[one-shot HSE06 on r²SCAN+rVV10 orbitals and geometries] a free-standing (101) film of 5 cation layers cut from tetragonal (P42/nmc) HfO2, indexed on a 3.6 × 3.6 × 5.2 Å cell, with 2 × (O replaced by NH) on each face per 45 Å² cell (remark: not checked against measurements; it may have no barrier to the lower form; sensitive to the arrangement of H; only metastable): change in ionization potential relative to the bare film (from the bulk VBM, averaged over both surfaces) = -0.97 eV